Calculated properties

## monoclinic ZrO2 (space group P21/c), Ba on Zr's site, charge -1, spin 1/2, about C1 symmetry, nucleus: Zr with 7 O at 1.99 to 2.36 Å, 2.29 Å from the atom with the most spin
DD-PBE0 on HSE06 geometries results
remark: this charge is never the stable one; the isotropic part lacks core polarization
axial hyperfine parameter b of ⁹¹Zr (defined by A∥ = a + 2b): -0.41 MHz